1. Ca2AuGa (P4/mmm), (110) surface, 5.0 Å film: DFT-r2SCAN calculated energy band gap 0.00 eV
2. alpha′-FeCo, Si-for-Fe substitution, sublattice concentration 1/16: DFT-r2SCAN cell length a 2.834 Å, mean distance between the dopant and its 8 nearest neighbours 2.450 Å, relative change in volume per atom -0.436 %
3. FeLa3C3(0 1 0) slab (Cmcm), film thickness 10.6 Å: DFT-HSE06 (remark: doubtful: it includes the strain energy of another functional's geometry) surface energy 0.77 J/m²
4. HgRh2Pd2La (Imm2): DFT-HSE06 (remark: doubtful: it includes the strain energy of another functional's geometry) heat of formation -0.58 eV/atom
5. P4N6O (Pnnm), (010) surface, 6.9 Å film: r²SCAN+D3(BJ)-ATM electron affinity (EA) 4.15 eV
6. indium gallium zinc oxide (R3m), B-for-Zn substitution, sublattice concentration 1/4: DFT-HSE06 (remark: doubtful: it includes the strain energy of another functional's geometry) energy of substitution 0.37 eV
7. In2NiPt3La2(11-20) slab (P3m1), film thickness 11.4 Å: HISS (remark: doubtful: it includes the strain energy of another functional's geometry) surface energy 1.19 J/m²
8. La2S2Po (P-3m1): DFT-HSE06 heat of formation -2.19 eV/atom
9. ordered Si0.5Ge2.5N4 (Pm): TASK calculated largest Eg near the Fermi energy 3.846 eV, calculated energy gap between occupied and unoccupied states 3.846 eV
10. L12 TaCo3 (Pm-3m), Na substituting for Ta, 1 in 8: DFT-HSE06 energy of substitution 5.07 eV
11. Ag2NaAsO4(1 0 0) slab (I-42m), film thickness 12.3 Å: DFT-HSE06 calculated direct gap Eg,dir 2.159 eV
12. Al2GaPSb2(0 1 0) slab (Cm), film thickness 10.5 Å: DFT-HSE06 calculated direct gap Eg,dir 1.521 eV